Simulation summary

TASK gives AuKRbP (Ama2, #40) a theoretical band-gap energy of 1.7 eV.
HSE06+BSE gives AgYO₂ (P6₃/mmc, #194) a binding energy of the first direct exciton of 0.544 eV and a refractive index n at 589 nm with electron-hole interaction of 2.316.
SevenNet-0 (machine-learned potential) gives ordered Zr₂Se₀.₅S₀.₅ (C2/m, #12) a cell volume per atom of 21 Å3/atom.
r²SCAN predicts that ScLuSe₂ (P3̄m1, #164) (superlattice period 4 + 4) has a formation energy from the elements of -1.8 eV per atom.
rev-vdW-DF2 gives PtPdTe₂ (P6̄m2, #187) (superlattice period 2 + 2) (remark: doubtful: it includes the strain energy of another functional's geometry) a formation energy from the elements of -0.2 eV per atom.
r²SCAN predicts that RuWTa₄ (P4/mmm, #123) has a formation energy from the elements of -0.3 eV per atom.
r²SCAN gives MnFeB (P4/mbm) (1 + 1 superlattice) (remark: doubtful: it includes the strain energy of another functional's geometry) a formation energy from the elements of -0.1 eV per atom.
r²SCAN predicts that zinc carbodiimide (ZnCN₂) (R3̄m, #166) has an E_onset (α = 10 μm⁻¹) of 4.473 eV, a R(589 nm) of 15.09 %, an index of refraction n for 589 nm light of 2.270, an imaginary refractive index (589 nm) of 0.000, an index of refraction n for 193 nm light of 1.967 and an imaginary refractive index (193 nm) of 1.329.
HSE06 gives ordered ZnS₀.₅Te₀.₅ (I4̄2d, #122) a theoretical band-gap energy of 2.4 eV. As measured, ZnS0.5Te0.5 (alloy) has a band gap of 2.36 eV.
PET-OMat-S (machine-learned potential) gives Ni₃Cu₃C₂ (R32, #155) (superlattice period 1 + 1) a formation energy from the elements of 0.3 eV per atom.
PBEsol+DMFT gives Ni₃Ir₃Zr₂ (Pmmm, #47) a largest persistent d-electron local moment in the paramagnet of 0.151 μB, an instantaneous d-shell moment (maximum over sites) of 1.043 μB and a quasiparticle mass enhancement factor m*/mb of 1.322.
r²SCAN+rVV10 predicts that rhombohedral molybdenum(IV) sulfide has a formation energy from the elements of -1.1 eV per atom. When MoS2 (P63/mmc) is measured, the formation enthalpy is -65.8 kcal/mol (298 K, crystalline, fluorine bomb calorimetry).